Simulation summary

At the r2SCAN molecular dynamics level, the recoil ejection of SiF2 from the surface of reconstructed NH2,NH-terminated amorphous Si3N4 after addition of HF at 6.9 per nm² (14.59 eV recoil of SiF2 as a whole along the outward surface normal, 2 Si-N bonds to the surface, Si 3.41 Å below the highest atom, 1.16 nm² cell, 0 K, single trajectory, departing fragment = kicked atoms plus any ligands still attached, minus any atoms that broke away) (remark: a learned potential made the glass) shows a M_frag (atomic spheres) at 8.26 fs of 0.00 μB, a M_frag (atomic spheres) at 17.06 fs of 0.00 μB, a M_frag (atomic spheres) at 29.06 fs of 0.00 μB, a M_frag (atomic spheres) at 47.06 fs of 0.00 μB, a M_frag (atomic spheres) at 79.44 fs of 0.46 μB and a M_frag (atomic spheres) at 120.56 fs of 0.45 μB.